Computed values

[PET-MAD-S 1.6+D3(BJ) (machine-learned potential)] Ca2H2BrI in P4mm: lowest optical phonon frequency at Γ (imaginary shown as negative) = 74.33 1/cm
[HSE] ZnCr2 in I4/mmm, at the lattice parameters of Cr2Al: lowest optical phonon frequency at Γ (imaginary shown as negative) = -100.1 1/cm
[r²SCAN] hexagonal WC, uniaxial strain ∥ [0001]: +0.8%: lowest optical phonon frequency at Γ (imaginary shown as negative) = 552.7 1/cm
[PET-OMAD-S (machine-learned potential)] Zn3Mg3S5Se in P3m1: lowest optical phonon frequency at Γ (imaginary shown as negative) = 30.24 1/cm
[MACE-MPA-0+D3(BJ) (machine-learned potential)] YGaSe3 in R3m: lowest optical phonon frequency at Γ (imaginary shown as negative) = 45.08 1/cm
[Stillinger-Weber (force field)] ordered Cd0.25Zn0.75Se0.5Te0.5 in Pm, (010)-plane biaxial strain: -2.4%: lowest optical phonon frequency at Γ (imaginary shown as negative) = 71.12 1/cm
[GGA-PBEsol] Ga3GdO6 in R3, uniaxial strain ∥ [0001]: -2.4%: lowest optical phonon frequency at Γ (imaginary shown as negative) = 123.3 1/cm
[HSE] In3ZnBa in I-4m2: lowest optical phonon frequency at Γ (imaginary shown as negative) = 33.17 1/cm
[SevenNet-l3i5 (machine-learned potential)] Ni2LaBaP2 in P-3m1: lowest optical phonon frequency at Γ (imaginary shown as negative) = 65.88 1/cm
[HSE] La2BiO2 in I4/mmm, +0.8% biaxial strain in the (001) plane: lowest optical phonon frequency at Γ (imaginary shown as negative) = 55.08 1/cm
[PET-OMat-S (machine-learned potential)] ordered Ga0.6Al0.4P0.6Sb0.4 in Imm2, biaxially strained by -3% in the (001) plane, cell otherwise fixed: lowest optical phonon frequency at Γ (imaginary shown as negative) = 40.75 1/cm
[r²SCAN] Ca6S5Se in C2/m, -3% uniaxial deformation along [100], cell otherwise fixed: lowest optical phonon frequency at Γ (imaginary shown as negative) = 130.3 1/cm, average electronic part of the relative permittivity = 4.741, direction-averaged n(0) = 2.178